{"formula": "Ta-Pt compound TaPt", "sg": "#123", "xc": "PBEsol+SOC", "DOS near EF (about ±0.2 eV) [states/eV per atom]": 0.565, "average Fermi velocity [10⁵ m/s]": 6.143}
{"formula": "Ta-Pt compound TaPt2", "sg": "#71", "case": "+2.4% shear strain between [100] and [010]", "xc": "HSE06", "DOS near EF (about ±0.2 eV) [states/eV per atom]": 0.419, "average Fermi velocity [10⁵ m/s]": 7.414, "E(ε) − E(0) [meV atom⁻¹]": 4.682, "τ_shear [GPa]": 3.948}
{"formula": "V-Ru-Rh-Pt compound VRuRhPt", "sg": "#47", "xc": "r²SCAN+SOC", "DOS near EF (about ±0.2 eV) [states/eV per atom]": 0.538, "average Fermi velocity [10⁵ m/s]": 4.890}
{"formula": "Ca-Y-Pd-Ag compound CaYPdAg", "sg": "#216", "xc": "OFR2", "DOS near EF (about ±0.2 eV) [states/eV per atom]": 0.616, "average Fermi velocity [10⁵ m/s]": 6.453}
{"formula": "Sc-Cd-Au compound ScCdAu4", "sg": "#216", "xc": "PBEsol", "DOS near EF (about ±0.2 eV) [states/eV per atom]": 0.602, "Voigt–Reuss–Hill shear modulus [GPa]": 29.48, "E_VRH [GPa]": 82.40, "C11 [GPa]": 155.3, "C12 [GPa]": 123.8, "C44 [GPa]": 44.75}
{"formula": "Zr-Ti-Cu compound ZrTiCu", "sg": "#74", "xc": "LDA", "DOS near EF (about ±0.2 eV) [states/eV per atom]": 1.634}
{"formula": "Ba-Ca-Zn-Ga compound BaCaZn2Ga2", "sg": "#164", "xc": "PBEsol", "DOS near EF (about ±0.2 eV) [states/eV per atom]": 0.450, "Voigt–Reuss–Hill shear modulus [GPa]": 32.26, "E_VRH [GPa]": 78.63, "C11 [GPa]": 111.8, "C12 [GPa]": 24.50, "C13 [GPa]": 19.88}
{"formula": "Ti3Fe2Zn", "sg": "P4/mmm", "case": "at 2.5 GPa", "xc": "LDA", "DOS near EF (about ±0.2 eV) [states/eV per atom]": 0.508}
{"formula": "L12 Ni3Al", "case": "+1.2% biaxial strain in the (110) plane", "xc": "WC", "DOS near EF (about ±0.2 eV) [states/eV per atom]": 0.951, "average Fermi velocity [10⁵ m/s]": 2.303}
{"formula": "Pd-In-Cu compound Pd2InCu3", "sg": "#123", "case": "on the lattice of Pd2AgCu3", "xc": "r2SCAN", "DOS near EF (about ±0.2 eV) [states/eV per atom]": 0.308, "ħω_p (directional average) [eV]": 6.577, "in-plane Drude plasma frequency [eV]": 6.473, "ωp ∥ c [eV]": 6.781, "directionally averaged resistivity–mean free path product [10⁻¹⁶ Ω m²]": 9.984, "in-plane ρλ product [10⁻¹⁶ Ω m²]": 9.929}
{"formula": "Ba-Pt-Cu compound BaPt2Cu3", "sg": "#191", "xc": "r2SCAN", "DOS near EF (about ±0.2 eV) [states/eV per atom]": 0.284, "ħω_p (directional average) [eV]": 4.639, "in-plane Drude plasma frequency [eV]": 4.122, "ωp ∥ c [eV]": 5.530, "directionally averaged resistivity–mean free path product [10⁻¹⁶ Ω m²]": 18.05, "in-plane ρλ product [10⁻¹⁶ Ω m²]": 21.47}
{"formula": "V-W compound V3W5", "sg": "#229", "xc": "rMS-RPBEl", "DOS near EF (about ±0.2 eV) [states/eV per atom]": 0.544}
{"formula": "zirconium molybdenum nitride ZrMoN", "sg": "#129", "case": "at 16 GPa", "xc": "revTPSS", "DOS near EF (about ±0.2 eV) [states/eV per atom]": 0.405}
{"formula": "La2PdGa", "sg": "Amm2", "xc": "HSE06", "DOS near EF (about ±0.2 eV) [states/eV per atom]": 0.812, "average Fermi velocity [10⁵ m/s]": 3.129}
{"formula": "platinum palladium silver antimonide PtPdAgSb", "sg": "#216", "xc": "LDA", "DOS near EF (about ±0.2 eV) [states/eV per atom]": 0.398, "average Fermi velocity [10⁵ m/s]": 7.163}
{"formula": "Au2HgGeTe4", "sg": "I-42m", "xc": "mBEEF", "DOS near EF (about ±0.2 eV) [states/eV per atom]": 0.140}